triclinic Sc5SeS5 in P-1, (010) surface plane, 10.9 Å thick film
functional: r2SCAN
average DOS within approximately ±0.2 eV of the Fermi level: 0.378 states/eV per atom

rhombohedral CuNiCo2 in R3m
functional: PBEsol
average DOS within approximately ±0.2 eV of the Fermi level: 0.873 states/eV per atom
mean Fermi speed: 3.269 10⁵ m/s
spin polarization near the Fermi level: -59.58 %
shear modulus (VRH average): 99.86 GPa
Young's modulus E in the Hill approximation: 259.7 GPa
C11: 392.8 GPa

TiNi6Ge6 in P6/mmm, (10-11) surface, 3.8 Å film
functional: LDA
average DOS within approximately ±0.2 eV of the Fermi level: 0.961 states/eV per atom
largest local spin magnetic moment μ_spin: 0.000 Bohr magnetons

orthorhombic VTaO5 in Pnma
functional: LDA
calculated widest gap in the density of states around EF: 2.094 eV
calculated energy of the lowest unoccupied state relative to the highest occupied state: 2.094 eV

hexagonal ZnIrLa in P-6m2, (11-20) surface plane, 8.6 Å thick film
functional: HSEsol
calculated bandgap energy: 0.0 eV

In3Ga5Se5S3 in P3m1, As substituting for Se (site 5 of 5), 1 in 15
functional: r²SCAN+D3(BJ)
lattice parameter a: 3.785 Å
unit cell dimension c: 32.31 Å
⟨dNN⟩ (dopant site, 3-fold coordination): 2.604 Å
volume change per atom: -0.490 %

tetragonal MoTaN in P4/nmm, Au substituting for Mo (AuMo), 1 in every 8 substituted
functional: PBEsol
ΔE_sub: 2.2 eV

monoclinic AlCu2Zr5 in C2/m, Ga substituting for Al (GaAl), 1 in every 4 substituted
functional: r2SCAN
ΔE_sub: -0.1 eV

Co3Fe4, (001) film, film thickness ~10 Å, {100}-oriented with respect to the parent cubic axes, Ru in place of the outermost Fe
functional: HSE06
remark: doubtful
work function Φ: 4.1 eV

Ag4TeSe5 in I4/m, (110) surface, 6.2 Å film
functional: PBEsol
γ_surf: 0.5 J m⁻²

hexagonal TiHfAsP in P-6m2, Si substituting for As (SiAs) (next to 6 Hf), Si doping level: 25%
functional: TASK
average DOS within approximately ±0.4 eV of the Fermi level: 0.386 states/eV per atom

Ca7MgC16 in Fmmm
functional: PBEsol
conduction-band effective mass: 0.49 m_e

Sc4AuGa3 in P4/mmm
functional: PBEsol
remark: without LO-TO splitting
highest-frequency Γ mode without LO–TO splitting: 248 1/cm

monoclinic Pd8VTi3 in C2/m
functional: PBEsol
remark: doubtful: it relaxed to a cell whose proportions differ from the given one's by over 8%
average DOS within approximately ±0.4 eV of the Fermi level: 0.763 states/eV per atom
spin polarization near the Fermi level: 0.47 %
highest phonon frequency at q = 0 for the cell used in the calculation: 278.3 1/cm
largest local spin magnetic moment μ_spin: 0.840 Bohr magnetons
enthalpy of mixing ΔH_mix from the Immm end members VPd2 and TiPd2: 5.030 meV atom⁻¹

orthorhombic NbHf3VC5 in Imm2, (010) surface plane, 4.5 Å thick film
functional: PBEsol+DMFT
largest lasting magnetic moment of any d shell in the paramagnetic regime: 0.209 Bohr magnetons
instantaneous d-shell moment (maximum over sites): 1.747 Bohr magnetons
mass enhancement m*/m: 1.091

tetragonal AgY5 in P4/mmm
functional: WC
remark: doubtful: it includes the strain energy of another functional's geometry
ΔEf: -0.1 eV atom⁻¹

LaCo2SiP in I4mm, C substituting for P, 1 in 5
functional: PBEsol+DMFT
largest lasting magnetic moment of any d shell in the paramagnetic regime: 0.325 Bohr magnetons
instantaneous d-shell moment (maximum over sites): 1.415 Bohr magnetons

trigonal Al2CuNi2 in P3m1, (11-20) surface plane, 5.9 Å thick film
functional: PBEsol
average DOS within approximately ±0.2 eV of the Fermi level: 0.590 states/eV per atom

tetragonal InBa2O3Cl in P4/nmm, (100) surface plane, 8.4 Å thick film
functional: PBEsol
CBM depth below vacuum: 3.2 eV

tetragonal CeSi2 in I4_1/amd, (110) surface plane, 8.6 Å thick film
functional: BEEF-vdW
work function Φ: 3.9 eV

rhombohedral Ti3Hf4CN6 in R3m
functional: PBEsol
average DOS within approximately ±0.4 eV of the Fermi level: 0.337 states/eV per atom

monoclinic Ga2Zn2Mn3 in C2/m, (100) surface plane, 9.0 Å thick film
functional: PBEsol+DMFT
largest lasting magnetic moment of any d shell in the paramagnetic regime: 3.087 Bohr magnetons
instantaneous d-shell moment (maximum over sites): 3.321 Bohr magnetons

chalcopyrite SnZnP2 in I-42d
functional: B3LYP
calculated widest gap in the density of states around EF: 1.902 eV
calculated energy of the lowest unoccupied state relative to the highest occupied state: 1.902 eV
observed: band gap 1.45 eV (chalcopyrite, 300 K, direct, undoped)

Sc2Te3 in Fddd, (001) surface, 6.1 Å film
functional: HISS
calculated direct gap Eg,dir: 1.762 eV